NZP-type CdZr$_{4}$(PO$_{4}$)$_{6}$
functional: r2SCAN shifted to the HSE06 gap
direct-transition absorption onset at α = 1 × 10⁴ cm⁻¹: 6.01 eV
calculated E$_{onset}$ − E$_{g}$: 0.13 eV
direct-transition absorption onset at α = 10 × 10⁴ cm⁻¹: 6.56 eV
α$_{dir}$(589 nm): 0.00 per μm
ideal solar cell efficiency η (thickness L = 0.5 μm, direct absorption): 0.0 %

Ni1 Sc4 Zn3 (space group P4/mmm)
functional: r2SCAN meta-GGA
V$_{zz}$(Ni): -0.31 ×10²¹ V/m²
EFG asymmetry parameter η at the Ni site: 0.00
Ni quadrupolar coupling magnitude: 1.23 MHz
highest ν$_{NQR}$(Ni): 0.617 MHz

BaHg2F8 (space group I422)
functional: r2SCAN meta-GGA
V/N: 18.2 Å3/atom

Ca2 Ga3 Ge1 Rh4 (space group P$\bar{4}$m2)
functional: r2SCAN meta-GGA
ε″ (interband, 3 eV): 7.8
ε″ (interband, 5 eV): 4.4

O6 Sn1 Te1 Zn1 (space group P$\bar{3}$1c)
functional: r2SCAN meta-GGA
electron density-of-states effective mass: 0.23 m0
300 K effective density of conduction-band states N$_{C}$: 2.8e+18 per cm³
E$_{CB2}$ − E$_{CB1}$: 2.69 eV
effective mass of holes: 2.6 m0
m$_{h}$* (DOS): 4.9 m0
effective DOS N$_{v}$ (T = 300 K): 2.7e+20 per cm³

Ga1 Ni9 Zn2 (space group P4/mmm)
functional: r2SCAN meta-GGA
ε″ (interband, 0.5 eV): 49
ε″ (interband, 0.75 eV): 67
ε″ (interband, 1 eV): 69
ε″ (interband, 1.25 eV): 42
ε″ (interband, 1.5 eV): 29
ε″ (interband, 2 eV): 21

Gd1 I1 S1 (space group Pmmn)
functional: r2SCAN+rVV10
bulk modulus B$_{0}$: 21 GPa

Ca3 O6 Rh1 Y1 (space group R$\bar{3}$c)
functional: r2SCAN meta-GGA
V$_{zz}$(Ca): -1.23 ×10²¹ V/m²
EFG asymmetry parameter η at the Ca site: 0.88
Ca quadrupolar coupling magnitude: 1.22 MHz
highest ν$_{NQR}$(Ca): 0.239 MHz
V$_{zz}$(Y): -15.6 ×10²¹ V/m²
EFG asymmetry parameter η at the Y site: 0.00

C$_{18}$H$_{30}$N$_{8}$NiO$_{10}$ (space group P$\bar{1}$)
functional: r2SCAN+rVV10
effective mass of holes at 7° to the b-axis: 18 m0
hole effective mass at 2 degrees from the crystallographic a direction: 46 m0

double perovskite Ba$_{2}$YOsO$_{6}$
functional: r2SCAN meta-GGA
electron band mass: 0.79 m0

B1 Cl2 Cs1 F4 Pb1 (space group P$\bar{4}$m2)
functional: r2SCAN meta-GGA
electron density-of-states effective mass: 2.9 m0
300 K effective density of conduction-band states N$_{C}$: 1.2e+20 per cm³
E$_{CB2}$ − E$_{CB1}$: 0.13 eV
effective mass of holes: 0.64 m0
m$_{h}$* (DOS): 1.2 m0
effective DOS N$_{v}$ (T = 300 K): 3.5e+19 per cm³

BaO (barium oxide) (space group P6$_{3}$/mmc)
functional: r2SCAN+rVV10
bulk modulus B$_{0}$: 63 GPa
experiment: BaO (Fm-3m): bulk modulus 68.5 GPa

BaV2F6 (space group P-31m)
functional: r2SCAN+U
NN V–F separation: 2.09 Å
NN Ba–F separation: 2.60 Å

Al1 B4 Fe2 V1 (space group Pmmm)
functional: r2SCAN meta-GGA
ω$_{p}$: 2.72 eV
root-mean-square Fermi velocity: 3.37 ×10⁵ m/s
electrical resistivity times electron MFP: 24.4 ×10⁻¹⁶ Ω m²
lowest plasma frequency ω$_{p}$: 0.90 eV
maximum Drude plasma frequency: 3.45 eV
resistivity–mean free path product along the best axis: 16.4 ×10⁻¹⁶ Ω m²

La3 Sn4 Zn4 (space group C2/m)
functional: r2SCAN meta-GGA
450 nm reflectance: 53 %
550 nm reflectance: 51 %
633 nm reflectance: 51 %
650 nm reflectance: 52 %

Co1 Ge1 Mn1 (space group Ima2)
functional: r2SCAN meta-GGA
shear elastic modulus: 68.9 GPa
Young's modulus: 179 GPa
transverse contraction ratio: 0.30
calculated density: 7.97 g cm⁻³
modulus of hydrostatic compression: 148 GPa
elastic anisotropy (universal index): 0.39